First-principles data

With PET-MAD (a learned potential), we obtain for the interfacial Si diffusion step along Si(I)-Si(I)-O in SiO₂ on Si(110) with -0.1% applied strain (structure A, entry 61, 2.31 Å Si-Si bond, 150° Si-O-Si angle) a form. energy w.r.t. the atom in c-Si of 4.43 eV and a reaction energy of the hop of -2.24 eV.